Simulation summary

With r²SCAN, we obtain for SnLa3O6 (space group R-3) a formation energy of -3.13 eV/atom.